Calculated properties

Q: What does r2SCAN give for spinel MnTi<sub>2</sub>O<sub>4</sub>?
A: The maximum site-projected spin moment is 4.390 Bohr magnetons.

Q: What does LAK give for MnP-type iron arsenide (biaxial ε<sub>∥</sub> = -0.75%, (100) plane)?
A: The maximum site-projected spin moment is 1.883 Bohr magnetons.
Experimentally, unstrained FeAs (MnP type, Pnma) has an ordered moment of 0.5 μB (for Fe, double-helical magnetic order).

Q: What does PBE give for Ba<sub>2</sub>Mn<sub>2</sub>Sb<sub>3</sub>Bi (Immm, no. 71) (biaxial ε<sub>∥</sub> = +1.5%, (001) plane)?
A: The maximum site-projected spin moment is 3.815 Bohr magnetons, the strain energy is 3.086 meV/atom and the mean in-plane stress (negative in compression) is 1.065 GPa.

Task: estimate the HSE06 result for Ni<sub>4</sub>TiSiO<sub>8</sub> (F-43m, no. 216).
Answer: maximum site-projected spin moment 1.691 Bohr magnetons